body-centered cubic tungsten(311) surface, 4.8 Å thin film | PBE | calculated energy band gap 0.00 eV; vs expt.: bulk W (Im-3m): band gap 0 eV (a metal, no gap)
SnSi3C4 in P3m1, (11-20) surface, 8.0 Å film | LDA | ionization potential 5.10 eV